First-principles data

CdIn<sub>4</sub>P<sub>4</sub>Se (R3m, #160) was studied in r2SCAN, where its volume equals 26 Å³ per atom.